Relaxed structures from a DFT study of Nb on Si's site at the C core of the basal 90° Shockley partial in SiC (P63mc)

They can include metastable forms and reference structures, such as a clean host or a free molecule. Learned potentials proposed many of the starting structures, and made any amorphous part.

The defect in the dipole's cell (C448NbSi447, charge +1), relaxed in r2SCAN:
896
Lattice="19.5304 -20.1947 -1.4829 17.7455 20.1947 1.5496 0 0 12.3107" pbc="T T T"
C 7.016 -2.967 -0.093
Si 5.304 -2.285 -0.09
C 19.104 -17.97 -0.03
Si 20.899 -17.344 -0.027
C 20.985 -15.451 -0.005
C 15.69 -15.425 -0.013
Si 17.462 -14.802 -0.006
Si 22.774 -14.823 0.004
C 17.5 -12.908 0.015
C 22.816 -12.919 0.027
Si 15.737 -12.277 0.015
Si 21.041 -12.284 0.024
C 10.429 -10.417 0.022
C 15.737 -10.397 0.032
C 21.052 -10.39 0.042
Si 13.964 -9.782 0.032
Si 19.272 -9.759 0.041
C 8.648 -7.953 0.004
C 13.942 -7.902 0.049
Si 10.422 -7.365 0.035
C 31.812 -5.315 0.028
Si 6.936 -4.862 -0.039
Si 28.179 -4.572 0.037
C 33.735 -2.811 -0.006
C 28.168 -2.6 0.002
Si 31.966 -2.149 -0.022
Si 26.389 -12.304 0.05
C 26.399 -10.391 0.054
Si 24.618 -9.743 0.052
C 19.25 -7.863 0.059
C 24.615 -7.828 0.066
C 29.973 -7.821 0.053
Si 15.697 -7.261 0.058
Si 21.022 -7.229 0.066
Si 26.399 -7.173 0.067
C 10.412 -5.512 0.056
C 15.644 -5.376 0.081
C 20.967 -5.338 0.086
C 26.383 -5.254 0.081
Si 12.138 -4.822 0.076
Si 17.393 -4.728 0.088
Si 22.737 -4.691 0.095
C 12.071 -2.926 0.118
C 17.275 -2.835 0.111
C 22.619 -2.798 0.124
Si 10.303 -2.415 0.124
Si 15.482 -2.219 0.119
Si 20.792 -2.187 0.117
Si 26.224 -2.074 0.132
C 15.248 -0.333 0.146
C 20.574 -0.303 0.136
Si 18.769 0.323 0.125
Si 13.425 0.282 0.186
Si 24.046 0.369 0.194
C 25.84 -0.22 0.3
C 9.814 -0.552 0.383
C 8.249 -0.59 1.223
C 29.621 -0.194 1.303
C 2.909 -0.32 1.433
Si 4.724 0.288 1.398
Si 31.411 0.386 1.426
C 4.939 2.184 1.444
Si 18.244 -17.333 1.511
C 23.657 -15.467 1.54
C 18.329 -15.442 1.53
Si 14.833 -14.778 1.529
Si 20.109 -14.811 1.537
Si 7.767 -7.355 1.536
C 7.779 -5.492 1.519
C 4.428 -2.891 1.462
C 30.999 -2.758 1.531
Si 7.869 -2.438 1.471
Si 2.703 -2.219 1.46
Si 34.667 -2.185 1.527
Si 29.208 -2.049 1.501
C 34.879 -0.291 1.491
Si 36.68 0.333 1.505
C 31.587 2.275 1.499
Si 6.768 2.806 1.474
Si 33.36 2.881 1.513
Si 28.166 3.02 1.525
C 6.817 4.701 1.51
C 28.179 4.868 1.541
Si 29.948 5.449 1.539
Si 10.431 10.445 1.545
C 15.799 12.31 1.531
C 21.1 12.282 1.535
Si 17.583 12.93 1.529
Si 22.871 12.881 1.535
Si 12.242 12.978 1.529
C 17.643 14.823 1.508
C 22.909 14.763 1.512
Si 19.432 15.447 1.503
Si 14.098 15.486 1.504
C 19.553 17.346 1.474
Si 17.807 17.994 1.474
C 14.857 -12.895 1.55
C 20.152 -12.913 1.558
C 25.487 -12.934 1.583
Si 13.092 -12.274 1.551
Si 18.383 -12.283 1.558
Si 23.71 -12.288 1.572
C 13.088 -10.407 1.566
C 18.389 -10.394 1.576
C 23.724 -10.385 1.586
Si 11.314 -9.81 1.564
Si 16.614 -9.766 1.575
Si 21.941 -9.752 1.585
Si 27.291 -9.741 1.597
C 11.302 -7.947 1.574
C 16.589 -7.876 1.594
C 21.927 -7.849 1.602
C 27.296 -7.815 1.603
Si 13.055 -7.3 1.588
Si 18.352 -7.243 1.601
Si 23.706 -7.207 1.608
Si 29.079 -7.166 1.591
C 13.017 -5.423 1.612
C 18.294 -5.355 1.622
C 23.664 -5.309 1.627
C 29.092 -5.233 1.578
Si 9.545 -4.923 1.594
Si 14.752 -4.753 1.623
Si 20.054 -4.713 1.629
Si 30.924 -4.658 1.564
Si 25.445 -4.643 1.631
C 10.502 2.099 1.641
C 15.937 2.202 1.644
C 21.248 2.229 1.644
C 26.43 2.389 1.638
Si 12.309 2.778 1.642
Si 17.702 2.838 1.636
Si 22.987 2.876 1.644
C 12.239 4.678 1.602
C 17.614 4.726 1.609
C 22.921 4.76 1.61
Si 8.63 5.306 1.565
Si 14.025 5.336 1.602
Si 19.38 5.364 1.606
Si 24.664 5.429 1.596
C 8.638 7.23 1.557
C 13.993 7.242 1.578
C 19.339 7.257 1.583
C 24.643 7.3 1.577
C 29.954 7.319 1.559
Si 12.208 7.873 1.571
Si 17.559 7.879 1.578
Si 22.869 7.892 1.579
Si 28.18 7.918 1.562
C 12.207 9.783 1.552
C 17.55 9.77 1.557
C 22.856 9.765 1.562
Si 15.776 10.408 1.551
Si 21.088 10.394 1.556
Si 26.397 10.376 1.565
C 9.557 -3.08 1.651
C 14.643 -2.858 1.652
C 19.932 -2.82 1.653
C 25.35 -2.744 1.668
Si 12.859 -2.262 1.669
Si 18.125 -2.201 1.651
Si 23.486 -2.156 1.668
C 12.537 -0.379 1.738
C 17.916 -0.316 1.665
C 23.217 -0.278 1.719
Si 16.104 0.31 1.674
Si 21.418 0.338 1.679
Si 10.663 0.201 1.86
Si 26.623 0.544 1.882
Si 7.427 0.227 2.807
Si 28.832 0.548 2.807
C 5.591 -0.365 2.904
C 19.103 -17.97 3.049
C 6.997 -2.992 3.007
Si 5.317 -2.264 2.988
C 32.237 -0.262 2.979
Si 2.056 0.322 2.975
Si 34.035 0.349 3.025
C 7.674 2.112 2.985
C 2.238 2.213 2.992
C 29.008 2.394 3.042
Si 4.049 2.832 2.99
Si 30.767 2.943 3.045
Si 5.925 5.35 3.047
C 14.975 14.842 3.047
C 20.286 14.802 3.048
Si 22.064 15.409 3.047
Si 16.776 15.464 3.043
C 16.894 17.363 3.018
Si 20.898 -17.343 3.052
C 20.984 -15.45 3.074
C 15.69 -15.425 3.065
Si 17.462 -14.802 3.072
Si 22.773 -14.823 3.082
C 17.5 -12.908 3.093
C 22.815 -12.919 3.105
Si 15.736 -12.277 3.092
Si 21.04 -12.284 3.102
Si 26.389 -12.306 3.128
C 10.429 -10.417 3.099
C 15.736 -10.397 3.11
C 21.052 -10.39 3.119
C 26.4 -10.391 3.132
Si 13.964 -9.781 3.108
Si 19.272 -9.759 3.119
Si 24.619 -9.743 3.129
C 8.648 -7.952 3.081
C 13.941 -7.901 3.124
C 19.25 -7.863 3.137
C 24.615 -7.828 3.143
C 29.973 -7.822 3.131
Si 10.421 -7.36 3.111
Si 15.697 -7.26 3.134
Si 21.022 -7.229 3.143
Si 26.399 -7.174 3.145
C 10.412 -5.507 3.132
C 31.812 -5.315 3.106
Si 6.928 -4.868 3.05
Si 28.179 -4.572 3.115
C 33.735 -2.811 3.072
C 28.168 -2.6 3.08
Si 31.966 -2.149 3.056
C 34.206 2.239 3.051
Si 9.541 2.702 3.143
C 9.527 4.631 3.119
C 14.936 4.71 3.146
C 20.275 4.737 3.15
C 25.545 4.831 3.135
C 30.813 4.816 3.073
Si 11.323 5.303 3.132
Si 16.711 5.354 3.143
Si 22.031 5.38 3.144
Si 27.3 5.464 3.09
C 11.311 7.224 3.11
C 16.671 7.252 3.12
C 21.995 7.266 3.121
C 27.295 7.325 3.099
Si 9.533 7.874 3.097
Si 14.886 7.875 3.114
Si 20.22 7.881 3.118
Si 25.52 7.91 3.112
C 9.537 9.794 3.085
C 14.882 9.774 3.094
C 20.207 9.766 3.098
C 25.511 9.772 3.105
Si 13.106 10.421 3.088
Si 18.437 10.402 3.092
Si 23.738 10.382 3.098
C 13.126 12.331 3.071
C 18.456 12.297 3.071
C 23.739 12.258 3.08
Si 14.919 12.946 3.067
Si 20.231 12.913 3.07
C 15.644 -5.375 3.157
C 20.968 -5.338 3.164
C 26.383 -5.254 3.159
Si 12.14 -4.821 3.156
Si 17.392 -4.728 3.164
Si 22.737 -4.691 3.172
C 12.079 -2.933 3.2
C 17.273 -2.835 3.186
C 22.619 -2.798 3.202
Si 10.32 -2.403 3.225
Si 15.478 -2.22 3.193
Si 20.793 -2.187 3.194
Si 26.224 -2.074 3.21
C 15.24 -0.334 3.216
C 20.574 -0.303 3.213
Si 18.769 0.323 3.201
C 13.241 2.171 3.19
C 18.604 2.215 3.179
C 23.866 2.26 3.189
Si 15.02 2.819 3.178
Si 20.357 2.851 3.177
Si 25.57 2.969 3.175
Si 13.41 0.278 3.258
Si 24.046 0.369 3.272
C 25.84 -0.22 3.378
C 9.88 -0.566 3.511
C 8.299 -0.558 4.184
C 29.621 -0.194 4.381
C 4.43 -2.88 4.535
Si 7.887 -2.395 4.524
Si 2.705 -2.217 4.537
C 2.921 -0.319 4.503
Si 4.737 0.295 4.468
Si 31.411 0.386 4.504
C 4.933 2.185 4.521
Si 6.767 2.781 4.533
C 17.999 19.891 4.53
Si 18.244 -17.332 4.589
C 23.657 -15.469 4.618
C 18.329 -15.441 4.609
Si 14.833 -14.778 4.607
Si 20.109 -14.81 4.615
C 14.858 -12.895 4.628
C 20.152 -12.912 4.636
Si 13.092 -12.274 4.628
Si 18.383 -12.283 4.635
Si 23.711 -12.29 4.649
C 13.088 -10.407 4.643
Si 11.314 -9.81 4.641
C 11.303 -7.947 4.649
Si 7.767 -7.358 4.615
C 7.78 -5.5 4.598
Si 30.923 -4.657 4.642
C 30.998 -2.757 4.608
Si 34.667 -2.185 4.606
Si 29.208 -2.049 4.579
C 34.878 -0.291 4.571
Si 36.678 0.333 4.586
C 31.587 2.275 4.577
Si 33.36 2.882 4.591
Si 28.166 3.02 4.603
C 6.818 4.684 4.58
C 28.179 4.868 4.618
Si 8.626 5.295 4.642
Si 29.948 5.449 4.617
C 8.636 7.224 4.634
C 29.954 7.319 4.636
Si 12.206 7.869 4.647
Si 28.18 7.918 4.639
C 12.207 9.781 4.629
C 17.55 9.77 4.635
C 22.856 9.765 4.64
Si 10.43 10.444 4.623
Si 15.776 10.408 4.629
Si 21.088 10.393 4.634
Si 26.398 10.376 4.642
C 15.799 12.31 4.609
C 21.098 12.28 4.613
Si 17.583 12.93 4.606
Si 22.869 12.878 4.615
Si 12.242 12.978 4.607
C 17.642 14.823 4.586
C 22.905 14.756 4.593
Si 19.43 15.448 4.582
Si 14.098 15.486 4.582
C 19.55 17.346 4.555
Si 17.805 17.994 4.553
C 25.489 -12.941 4.659
C 18.389 -10.394 4.653
C 23.725 -10.387 4.664
Si 16.614 -9.766 4.652
Si 21.942 -9.752 4.662
Si 27.292 -9.741 4.674
C 16.589 -7.876 4.67
C 21.928 -7.849 4.679
C 27.296 -7.815 4.68
Si 13.056 -7.302 4.665
Si 18.352 -7.243 4.678
Si 23.706 -7.207 4.685
Si 29.079 -7.166 4.668
C 13.02 -5.426 4.689
C 18.295 -5.355 4.699
C 23.664 -5.309 4.705
C 29.092 -5.233 4.655
Si 9.543 -4.922 4.673
Si 14.754 -4.755 4.7
Si 20.054 -4.713 4.706
Si 25.444 -4.643 4.709
C 9.556 -3.087 4.732
C 14.651 -2.86 4.73
C 19.933 -2.82 4.729
C 25.35 -2.745 4.746
Si 12.87 -2.263 4.748
Si 18.126 -2.202 4.726
Si 23.486 -2.156 4.745
C 17.916 -0.316 4.739
Si 16.103 0.309 4.747
C 10.508 2.088 4.72
C 15.937 2.202 4.72
C 21.248 2.229 4.721
C 26.43 2.389 4.716
Si 12.306 2.773 4.719
Si 17.702 2.837 4.713
Si 22.987 2.876 4.722
C 12.237 4.674 4.679
C 17.615 4.726 4.687
C 22.921 4.76 4.687
Si 14.023 5.334 4.679
Si 19.38 5.364 4.683
Si 24.664 5.429 4.673
C 13.992 7.241 4.655
C 19.339 7.257 4.66
C 24.643 7.3 4.654
Si 17.559 7.879 4.656
Si 22.869 7.892 4.656
C 12.571 -0.379 4.827
C 23.217 -0.279 4.797
Si 21.417 0.338 4.757
Si 10.704 0.189 4.951
Si 26.622 0.544 4.96
Si 7.484 0.212 5.819
Si 28.832 0.548 5.884
C 5.617 -0.361 5.967
C 19.104 -17.97 6.127
Si 20.9 -17.344 6.129
C 15.69 -15.425 6.143
Si 17.462 -14.801 6.15
Si 6.933 -4.86 6.121
C 7.009 -2.984 6.07
Si 5.33 -2.258 6.059
Si 31.966 -2.149 6.134
C 32.237 -0.262 6.057
Si 2.068 0.321 6.05
Si 34.034 0.349 6.103
C 7.683 2.108 6.053
C 2.24 2.213 6.07
C 34.206 2.239 6.129
C 29.008 2.394 6.12
Si 4.05 2.83 6.066
Si 30.767 2.943 6.123
Si 5.928 5.34 6.119
C 13.126 12.33 6.148
C 18.456 12.298 6.149
Si 14.919 12.945 6.144
Si 20.232 12.914 6.148
C 14.975 14.842 6.125
C 20.286 14.804 6.125
Si 22.065 15.415 6.123
Si 16.776 15.464 6.121
C 16.893 17.363 6.097
C 20.984 -15.451 6.151
Si 22.774 -14.824 6.159
C 17.5 -12.908 6.17
C 22.815 -12.92 6.183
Si 15.737 -12.277 6.17
Si 21.041 -12.285 6.18
Si 26.39 -12.307 6.203
C 10.429 -10.418 6.177
C 15.737 -10.398 6.187
C 21.052 -10.39 6.197
C 26.4 -10.392 6.209
Si 13.964 -9.783 6.186
Si 19.272 -9.76 6.196
Si 24.619 -9.743 6.207
C 8.649 -7.956 6.158
C 13.943 -7.904 6.201
C 19.25 -7.863 6.214
C 24.615 -7.828 6.221
C 29.973 -7.822 6.208
Si 10.422 -7.363 6.188
Si 15.698 -7.262 6.211
Si 21.022 -7.229 6.221
Si 26.399 -7.174 6.223
C 10.414 -5.512 6.208
C 15.646 -5.377 6.234
C 20.967 -5.338 6.241
C 26.383 -5.254 6.236
C 31.812 -5.315 6.184
Si 12.143 -4.826 6.232
Si 17.394 -4.729 6.241
Si 22.737 -4.692 6.25
Si 28.178 -4.572 6.192
C 33.735 -2.811 6.151
C 28.168 -2.6 6.157
Si 9.547 2.696 6.215
C 9.529 4.628 6.197
C 14.936 4.711 6.223
C 20.275 4.737 6.227
C 25.545 4.831 6.213
C 30.813 4.816 6.15
Si 11.323 5.301 6.209
Si 16.712 5.354 6.22
Si 22.031 5.38 6.222
Si 27.3 5.464 6.168
C 11.311 7.223 6.188
C 16.671 7.252 6.197
C 21.995 7.266 6.199
C 27.295 7.325 6.176
Si 9.532 7.872 6.173
Si 14.886 7.875 6.191
Si 20.22 7.881 6.196
Si 25.52 7.909 6.189
C 9.537 9.792 6.162
C 14.882 9.773 6.171
C 20.207 9.766 6.176
C 25.511 9.771 6.182
Si 13.106 10.42 6.165
Si 18.438 10.402 6.17
Si 23.738 10.381 6.176
C 23.739 12.255 6.158
C 12.088 -2.939 6.276
C 17.279 -2.836 6.264
C 22.619 -2.798 6.279
Si 10.328 -2.414 6.296
Si 15.488 -2.221 6.269
Si 20.792 -2.187 6.272
Si 26.224 -2.074 6.288
C 15.258 -0.335 6.295
C 20.573 -0.304 6.29
Si 13.438 0.278 6.334
Si 18.768 0.322 6.278
Si 24.046 0.369 6.35
C 13.247 2.17 6.267
C 18.604 2.214 6.256
C 23.866 2.26 6.267
Si 15.023 2.82 6.255
Si 20.357 2.85 6.255
Si 25.57 2.969 6.252
C 25.84 -0.219 6.456
C 9.901 -0.577 6.586
C 8.325 -0.563 7.222
C 29.621 -0.194 7.459
Si 4.761 0.293 7.535
C 4.437 -2.877 7.609
Si 7.896 -2.398 7.586
Si 2.711 -2.217 7.613
C 2.937 -0.319 7.58
C 34.88 -0.291 7.648
Si 31.41 0.386 7.582
C 4.94 2.183 7.597
Si 6.772 2.777 7.598
C 19.552 17.348 7.632
Si 17.807 17.995 7.631
C 18.005 19.891 7.607
Si 18.244 -17.332 7.667
C 23.66 -15.471 7.695
C 18.329 -15.441 7.686
Si 14.833 -14.778 7.685
Si 20.109 -14.811 7.693
C 14.858 -12.895 7.705
C 20.152 -12.913 7.714
C 25.488 -12.938 7.735
Si 13.092 -12.274 7.706
Si 18.383 -12.283 7.713
Si 23.711 -12.289 7.726
C 13.089 -10.408 7.721
C 18.389 -10.394 7.731
C 23.725 -10.386 7.741
Si 11.314 -9.812 7.718
Si 16.614 -9.766 7.73
Si 21.941 -9.752 7.74
C 11.304 -7.95 7.726
C 16.588 -7.876 7.749
Si 7.767 -7.36 7.69
Si 13.057 -7.306 7.741
Si 29.079 -7.166 7.746
C 7.781 -5.501 7.671
C 29.092 -5.233 7.733
Si 9.545 -4.93 7.746
Si 30.923 -4.658 7.72
C 30.998 -2.757 7.686
Si 34.667 -2.185 7.683
Si 29.207 -2.049 7.656
Si 36.681 0.334 7.662
C 31.586 2.275 7.655
Si 33.36 2.882 7.669
Si 28.166 3.02 7.681
C 6.821 4.68 7.656
C 28.179 4.868 7.696
Si 8.629 5.295 7.716
Si 29.948 5.449 7.694
C 8.637 7.223 7.711
C 13.993 7.241 7.733
C 19.339 7.257 7.738
C 24.643 7.299 7.732
C 29.955 7.319 7.714
Si 12.206 7.869 7.724
Si 17.56 7.879 7.733
Si 22.869 7.891 7.734
Si 28.18 7.918 7.717
C 12.207 9.781 7.706
C 17.55 9.771 7.712
C 22.856 9.764 7.717
Si 10.431 10.444 7.7
Si 15.777 10.408 7.706
Si 21.088 10.393 7.711
Si 26.398 10.375 7.719
C 15.799 12.31 7.686
C 21.099 12.281 7.69
Si 17.583 12.93 7.684
Si 22.87 12.881 7.691
Si 12.242 12.978 7.684
C 17.643 14.824 7.663
C 22.907 14.76 7.668
Si 19.431 15.449 7.659
Si 14.098 15.486 7.66
Si 27.292 -9.741 7.751
C 21.927 -7.849 7.757
C 27.296 -7.815 7.758
Si 18.352 -7.243 7.756
Si 23.706 -7.207 7.763
C 13.025 -5.432 7.764
C 18.295 -5.355 7.777
C 23.664 -5.309 7.782
Si 14.758 -4.757 7.777
Si 20.054 -4.714 7.785
Si 25.444 -4.643 7.786
C 9.562 -3.097 7.804
C 14.662 -2.863 7.806
C 19.933 -2.821 7.808
C 25.35 -2.745 7.824
Si 12.885 -2.27 7.819
Si 18.127 -2.202 7.806
Si 23.485 -2.156 7.823
C 17.919 -0.317 7.819
Si 16.11 0.309 7.827
Si 21.417 0.338 7.834
C 10.517 2.078 7.798
C 15.938 2.201 7.798
C 21.248 2.229 7.799
C 26.43 2.389 7.793
Si 12.311 2.774 7.794
Si 17.703 2.837 7.791
Si 22.987 2.876 7.799
C 12.239 4.674 7.756
C 17.615 4.726 7.764
C 22.921 4.76 7.765
Si 14.024 5.335 7.756
Si 19.38 5.364 7.761
Si 24.664 5.429 7.751
C 12.598 -0.383 7.897
C 23.216 -0.278 7.875
Si 10.751 0.174 8.007
Si 26.622 0.544 8.038
Si 7.515 0.215 8.847
C 5.646 -0.365 9.049
Si 28.832 0.548 8.962
C 7.012 -2.989 9.136
Si 5.334 -2.264 9.134
C 32.237 -0.262 9.134
Si 2.07 0.321 9.121
C 7.692 2.108 9.137
C 2.245 2.212 9.147
Si 4.056 2.828 9.142
C 19.105 -17.97 9.203
Si 20.9 -17.344 9.206
C 20.985 -15.451 9.228
C 15.69 -15.425 9.22
Si 17.462 -14.801 9.228
Si 22.775 -14.824 9.236
C 17.5 -12.908 9.248
Si 15.737 -12.277 9.248
C 8.649 -7.955 9.236
Si 6.934 -4.868 9.193
C 33.735 -2.811 9.228
C 28.168 -2.6 9.235
Si 31.966 -2.149 9.212
Si 34.034 0.349 9.18
C 34.206 2.239 9.206
C 29.008 2.394 9.198
Si 30.767 2.943 9.201
C 30.812 4.816 9.228
Si 5.927 5.346 9.191
Si 27.301 5.464 9.246
Si 9.533 7.874 9.249
C 9.538 9.794 9.239
C 14.882 9.774 9.248
Si 13.106 10.421 9.242
Si 18.438 10.402 9.248
C 13.127 12.331 9.226
C 18.457 12.299 9.226
C 23.74 12.255 9.234
Si 14.919 12.946 9.222
Si 20.233 12.915 9.225
C 14.975 14.842 9.202
C 20.288 14.805 9.202
Si 22.067 15.416 9.198
Si 16.776 15.465 9.198
C 16.894 17.363 9.174
C 22.816 -12.92 9.26
Si 21.041 -12.284 9.257
Si 26.389 -12.305 9.281
C 10.429 -10.418 9.255
C 15.737 -10.398 9.265
C 21.052 -10.39 9.274
C 26.399 -10.391 9.287
Si 13.964 -9.782 9.264
Si 19.272 -9.76 9.274
Si 24.619 -9.743 9.284
C 13.942 -7.903 9.281
C 19.25 -7.863 9.292
C 24.615 -7.828 9.299
C 29.973 -7.821 9.286
Si 10.423 -7.367 9.264
Si 15.698 -7.261 9.29
Si 21.022 -7.229 9.299
Si 26.399 -7.173 9.3
C 10.419 -5.516 9.283
C 15.645 -5.377 9.314
C 20.967 -5.338 9.319
C 26.383 -5.254 9.314
C 31.812 -5.315 9.261
Si 12.153 -4.836 9.307
Si 17.394 -4.729 9.32
Si 22.737 -4.691 9.328
Si 28.178 -4.572 9.27
C 12.112 -2.955 9.348
C 17.278 -2.836 9.344
C 13.249 2.171 9.345
C 18.604 2.215 9.335
C 23.866 2.26 9.345
Si 9.557 2.703 9.285
Si 15.025 2.821 9.332
Si 20.357 2.851 9.333
Si 25.569 2.969 9.33
C 9.532 4.631 9.273
C 14.938 4.711 9.301
C 20.275 4.737 9.305
C 25.545 4.831 9.291
Si 11.327 5.304 9.285
Si 16.713 5.354 9.298
Si 22.031 5.38 9.3
C 11.312 7.225 9.265
C 16.672 7.252 9.275
C 21.996 7.266 9.277
C 27.295 7.325 9.254
Si 14.887 7.875 9.268
Si 20.22 7.881 9.273
Si 25.52 7.909 9.267
C 20.207 9.766 9.254
C 25.511 9.77 9.26
Si 23.738 10.38 9.253
C 22.619 -2.798 9.357
Si 10.363 -2.449 9.355
Si 15.486 -2.222 9.35
Si 20.792 -2.187 9.35
Si 26.223 -2.074 9.365
C 15.258 -0.335 9.377
C 20.574 -0.304 9.369
Si 13.441 0.281 9.412
Si 18.769 0.322 9.358
Si 24.045 0.369 9.427
C 25.84 -0.22 9.533
C 9.974 -0.621 9.613
C 8.493 -0.611 10.16
C 29.621 -0.194 10.536
Si 7.917 -2.436 10.64
Si 4.754 0.284 10.613
Si 18.244 -17.332 10.744
C 7.782 -5.499 10.749
C 4.434 -2.888 10.68
Si 2.709 -2.221 10.688
Si 29.207 -2.049 10.734
C 2.93 -0.322 10.653
C 34.88 -0.291 10.724
Si 36.681 0.333 10.738
Si 31.41 0.386 10.659
C 4.949 2.179 10.68
C 31.587 2.275 10.732
Si 6.775 2.806 10.671
Si 33.36 2.882 10.747
C 6.823 4.697 10.731
C 17.643 14.824 10.741
C 22.908 14.757 10.743
Si 19.432 15.448 10.736
Si 14.098 15.486 10.738
C 19.553 17.347 10.707
Si 17.808 17.994 10.707
C 18.008 19.891 10.682
C 23.66 -15.47 10.772
C 18.329 -15.441 10.763
Si 14.833 -14.778 10.762
Si 20.109 -14.811 10.77
C 14.858 -12.895 10.783
C 20.152 -12.913 10.791
C 25.489 -12.937 10.814
Si 13.092 -12.274 10.784
Si 18.383 -12.283 10.791
Si 23.711 -12.289 10.804
C 13.089 -10.407 10.799
C 18.389 -10.394 10.809
C 23.725 -10.386 10.819
Si 11.314 -9.811 10.797
Si 16.614 -9.766 10.808
Si 21.941 -9.752 10.818
Si 27.292 -9.74 10.829
C 11.303 -7.948 10.806
C 16.588 -7.876 10.827
C 21.927 -7.849 10.835
C 27.296 -7.815 10.836
Si 7.767 -7.359 10.768
Si 13.056 -7.304 10.823
Si 18.352 -7.243 10.834
Si 23.706 -7.207 10.841
Si 29.079 -7.166 10.824
C 13.021 -5.429 10.849
C 29.092 -5.233 10.811
Si 9.55 -4.939 10.823
Si 30.923 -4.658 10.797
C 30.998 -2.757 10.764
Si 34.668 -2.185 10.76
Si 28.166 3.02 10.758
C 12.241 4.677 10.834
C 17.615 4.726 10.842
C 22.921 4.76 10.843
C 28.179 4.868 10.774
Si 8.636 5.306 10.793
Si 14.027 5.336 10.833
Si 19.38 5.364 10.839
Si 24.664 5.429 10.829
Si 29.948 5.449 10.772
C 8.638 7.229 10.788
C 13.994 7.242 10.81
C 19.339 7.257 10.816
C 24.643 7.3 10.81
C 29.955 7.319 10.792
Si 12.209 7.873 10.801
Si 17.559 7.88 10.811
Si 22.869 7.891 10.812
Si 28.18 7.918 10.795
C 12.208 9.783 10.783
C 17.55 9.771 10.79
C 22.856 9.764 10.795
Si 10.431 10.445 10.777
Si 15.777 10.408 10.784
Si 21.088 10.393 10.789
Si 26.398 10.375 10.797
C 15.799 12.31 10.764
C 21.099 12.281 10.768
Si 17.583 12.93 10.762
Si 22.87 12.879 10.767
Si 12.242 12.978 10.762
C 18.294 -5.355 10.856
C 23.664 -5.309 10.86
Si 14.755 -4.756 10.857
Si 20.054 -4.713 10.863
Si 25.444 -4.643 10.864
C 9.577 -3.108 10.869
C 14.654 -2.861 10.888
C 19.933 -2.821 10.886
C 25.35 -2.745 10.901
Si 12.875 -2.266 10.9
Si 18.126 -2.202 10.885
Si 23.485 -2.156 10.901
C 17.917 -0.316 10.899
Si 16.107 0.309 10.909
Si 21.417 0.338 10.913
C 10.511 2.09 10.874
C 15.938 2.202 10.878
C 21.248 2.229 10.877
C 26.43 2.389 10.871
Si 12.317 2.777 10.871
Si 17.703 2.838 10.869
Si 22.987 2.876 10.877
C 12.584 -0.376 10.979
C 23.217 -0.278 10.953
Si 10.733 0.194 11.064
Si 26.622 0.544 11.115
Nb 7.578 0.209 11.871
Si 28.832 0.548 12.04
C 5.538 -0.414 12.163
C 32.237 -0.262 12.212
Si 2.067 0.32 12.204
C 2.244 2.211 12.223
C 7.723 2.24 12.244
Si 4.054 2.829 12.225
Si 34.035 0.349 12.257
C 34.206 2.239 12.283
C 29.008 2.394 12.276
Si 30.767 2.943 12.278
C 30.812 4.816 12.306
Si 5.927 5.347 12.277
Si 27.301 5.464 12.323
C 11.317 7.234 12.343
C 27.295 7.325 12.332
Si 9.534 7.876 12.329
Si 14.887 7.875 12.347
Si 25.52 7.909 12.345
C 9.538 9.795 12.317
C 14.882 9.774 12.326
C 20.207 9.766 12.331
C 25.511 9.771 12.338
Si 13.106 10.421 12.32
Si 18.438 10.402 12.326
Si 23.737 10.381 12.331
C 13.126 12.331 12.304
C 18.456 12.298 12.304
C 23.739 12.256 12.312
Si 14.919 12.946 12.3
Si 20.232 12.913 12.302
C 14.975 14.842 12.28
C 20.287 14.803 12.279
Si 22.066 15.41 12.272
Si 16.776 15.464 12.276
C 16.895 17.363 12.251
C 13.244 2.173 12.425
C 18.604 2.215 12.413
C 23.866 2.26 12.422
Si 9.581 2.754 12.375
Si 15.023 2.821 12.411
Si 20.357 2.851 12.411
Si 25.57 2.969 12.408
C 9.547 4.662 12.351
C 14.936 4.712 12.379
C 20.275 4.737 12.383
C 25.545 4.831 12.369
Si 11.336 5.319 12.364
Si 16.712 5.354 12.376
Si 22.031 5.38 12.378
C 16.672 7.252 12.353
C 21.996 7.266 12.354
Si 20.22 7.882 12.351
C 18.006 19.89 13.759
